First-principles data

| formula | symmetry | functional | result | measured |
|---|---|---|---|---|
| Co3In2S2 | R-3m | r²SCAN | density 7.03 g/cm³; energy above competing phases 74 meV/atom; cohesive energy 3.88 eV/atom; states at Fermi level 0.07 per eV per atom | - |
| rubidium dichloroiodate (RbICl2) | R-3m, No. 166 | DD-r2SCANH with spin-orbit coupling | excess of the least direct gap over the band gap by DD-r2SCANH 0.36 eV | - |
| BaCa4Sb4 | Cmce | r2SCAN+rVV10 | volume 33 Å³/atom | - |
| CsSbAsF7 | P21, No. 4 | r2SCAN+D3 | formation energy -2.5 eV/atom | - |
| silicon(IV) oxide (SiO2) | F-43m, No. 216 | PBE | formation energy -2.7 eV/atom | SiO2 (alpha quartz, P3121): formation enthalpy = -3.1471 eV/atom |
| MgMoO4 | Cmcm | r²SCAN | density 3.90 g/cm³; energy above competing phases 8 meV/atom; cohesive energy 5.60 eV/atom | - |
| LaLiB2O5 | C2221, No. 20 | PBEsol | rise of pressure for each kelvin at fixed volume and 300 K by PBEsol 3.00 MPa/K | - |
| CdPbF6 | R-3, No. 148 | r2SCAN+rVV10 | volume 15 Å³/atom | - |